Calculated properties

Within GGA-PBEsol, tetragonal ScZrZn₂(110) surface [P4/mmm] (9.2 Å film) is found to have a DOS near EF (about ±0.2 eV) of 0.916 states/eV per atom.

trigonal Al₄P₂AsSb [P3m1] was studied in MACE-MPA-0 (machine-learned potential), where its lowest q = 0 optical phonon frequency ν_opt (minus sign if imaginary) equals 57.10 cm-1.